DFT results

With HSE06-D3(BJ)//r2SCAN+rVV10, we obtain for the reaction Mo(NMe2)4 → Mo(NMe2)3* + NMe2* (with one of the surface's O pulled off it and onto the Mo; Mo(NMe2)4 = tetrakis(dimethylamido)molybdenum) on amorphous MoO3 with an OH density of 4.1 nm⁻², as a model of native Mo oxide (surface cell area 1.46 nm²) (remark: not checked against measurements; one patch of a glass that a learned potential made) an adsorbed-product state energy with respect to the isolated reactants of -3.43 eV.
Calculations on splitting of chemisorbed MoO2Cl into adsorbed MoOCl and an oxygen adatom on Si-terminated MoSi2(112) with the tetragonal structure with optB88-vdW//rev-vdW-DF2 (remark: this method puts whole depositions too far uphill; the surface itself rearranges) yield a ΔE of reaction with adsorbates at infinite separation of -0.15 eV.
With RPBE//rev-vdW-DF2, we obtain for splitting of chemisorbed NH2 into adsorbed NH and a hydrogen adatom on Si-terminated WSi2(112) with the tetragonal structure (remark: not checked against measurements) a ΔE of reaction with adsorbates at infinite separation of 0.16 eV.
Calculations on the reaction CH3C(O)CHCCH* → CH3CCHCCH* + O* on Mo(321) with rev-vdW-DF2 (remark: not checked against measurements) yield a ΔE of reaction with adsorbates at infinite separation of -1.49 eV.
With r2SCAN+rVV10, we obtain for the reaction [S]* + MoCl5 → Cl* + [S]MoCl4* at a full inhibitor layer of benzenethiol (bound by PhSH → C6H5* + S* + ½ H2; 2.0 per nm²) on bare tungsten(110) (surface cell area 1.48 nm²) (remark: not checked against measurements) an adsorbed-product state energy with respect to the isolated reactants of -2.36 eV and a ΔE, separated reactants → separated products of 1.27 eV.
With rev-vdW-DF2, we obtain for CH3Cl(ads) → CH3(ads) + Cl(ads) on Al-terminated RuAl(100) (remark: not checked against measurements) a ΔE of reaction with adsorbates at infinite separation of -2.30 eV.
Calculations on the elementary step cyclo[CH(SiI2)CHCHCHCH]_ads → Cp_ads + SiI2_ads at the silicon-terminated NbSi2(10-12) surface with rev-vdW-DF2 (remark: not checked against measurements; a bond is so stretched that an adsorbate may be little more than its pieces; the surface itself rearranges) yield a ΔE of reaction with adsorbates at infinite separation of 0.43 eV.
With rev-vdW-DF2, we obtain for H loss from cyclo[CH2CH2CH2CH2CHCH]* to the surface, giving cyclo[CH2CH2CH2CHCHCH]* + H*, on Cu(111) (remark: not checked against measurements) a ΔE of reaction with adsorbates at infinite separation of 0.53 eV.
Calculations on the reaction IrCl3* + Zn* → IrCl2* + ZnCl* on the Ir(111) surface with RPBE//rev-vdW-DF2 (remark: this method puts whole depositions too far uphill; a bond is so stretched that an adsorbate may be little more than its pieces) yield a ΔE of reaction with adsorbates at infinite separation of -0.93 eV.
Calculations on the surface step cyclo[CH2CHCHCHCHCHCHCH]* → cyclo[CCHCH2CHCHCHCHCH]* + H* on the Al-terminated θ-CuAl2(001) surface with optB88-vdW//rev-vdW-DF2 (remark: not checked against measurements) yield a ΔE of reaction with adsorbates at infinite separation of 0.35 eV.
With optB88-vdW//r2SCAN+rVV10, we obtain for the reaction SiMe2(tBu)(NMe2) → C8H20NSi* + H* (by C-H scission, with the H going to the surface's N; SiMe2(tBu)(NMe2) = (tert-butyl)(dimethylamino)dimethylsilane) on clean TiN(100) surface (surface cell area 1.16 nm²) (remark: not checked against measurements) an adsorbed-product state energy with respect to the isolated reactants of -0.06 eV.
Calculations on the reaction Si-O + H2O → Si-OH + H-O of one molecule with one Si-O bond in amorphous SiOₓ with x = 1.75 (modelled as Si40O70) (at one 1.62 Å bond picked as typical, with the attacked Si bonded to 4 O, and the leaving O to 2 Si at an angle of 125° to the bond) with r2SCAN+rVV10 (remark: this method missed its lab check on reaction energies; the glass is a bond-switching model) yield a reaction energy relative to the gas-phase molecule and the pristine glass (negative = exothermic) of 0.57 eV.